Calculated properties

Crystal; Case; Functional; Remark; Minimum adsorbate–surface N–Rh distance [Å]
atomic N coadsorbed with 6.0 preadsorbed NH per nm² on Rh(111); supercell area of 1.01 nm²; rev-vdW-DF2; the layer rearranges into a higher form than its reference, and a lower one may exist; 1.88